At the rev-vdW-DF2 level, a 2D sheet of GeBrI (P3m1, No. 156) (1-layer slab) (remark: doubtful) shows a valence band maximum below the vacuum level of 6.2 eV. At the PBEsol level, Al₂GaF₉ (P-3m1, No. 164) (remark: doubtful) shows a directional harmonic mean hole mass ⟨1/mh*⟩⁻¹ of 2.295 m₀. According to WC, rock-salt baria(001) surface (Fm-3m, No. 225) (slab thickness = 8.2 Å) (remark: doubtful: it includes the strain energy of another functional's geometry) has a surface energy γ of 0.4 J/m2. According to PBE, Hf₃ZrO₄S₂Te₂ (P1, No. 1) has a directional harmonic mean hole mass ⟨1/mh*⟩⁻¹ of 0.650 m₀. At the LDA level, VSnS₄ (P2/m, No. 10) shows a total magnetic moment per atom of 0.1 Bohr magnetons per atom. According to rSCAN, the (0001) surface of hexagonal-diamond Ge (P63/mmc) (13.2 Å film, hydrogen-capped) has a CBM depth below vacuum of 4.0 eV. As measured, GaAs0.25P0.75 (alloy, F-43m) has a band gap of 2.12 eV (300 K, indirect, single-crystal epitaxial film, optical measurement). According to GW (G₀W₀@PBE), ordered GaAs₀.₂₅P₀.₇₅ (P-43m, No. 215) has a calculated band gap Eg of 1.8 eV. According to PBEsol, HfGeSi₂N₄O₂ (P1, No. 1) (remark: doubtful) has an electron band mass of 0.51 m₀. According to LDA, Mg₃CuCl₈ (P2/m, No. 10) has a total magnetic moment per atom of 0.1 Bohr magnetons per atom. According to rSCAN, Ge substituting for Al in WAl12 (Im-3) (1 in 24) has a DOS near EF (about ±0.4 eV) of 0.287 states/eV per atom. As measured, Sn (I41/amd) has a mean surface energy of 0.68 J/m² (polycrystal). At the PBE level, β-elemental tin(100) surface (slab thickness = 11.9 Å) shows a surface energy γ of 0.4 J/m2. At the LDA level, BaSrZrRuO6 (Pmmm) shows a total magnetic moment per atom of 0.0 Bohr magnetons per atom. At the HSE06@PBE level, Zn₄S₂SeTe (Pm, No. 6) shows a calculated band gap Eg of 1.6 eV. According to PBEsol, iodine replacing tellurium (ITe) in Cd₃SSeTe (P3m1, No. 156) (1 out of 4) has an energy of substitution of 0.1 eV. According to vdW-DF-C09, VWN₂(100) surface (Imm2, No. 44) (slab thickness = 8.4 Å) has a calculated band gap Eg of 0.0 eV. According to HSE03, a 2D sheet of ordered Sb₂Se₀.₅S₂.₅ has a calculated band gap Eg of 1.7 eV.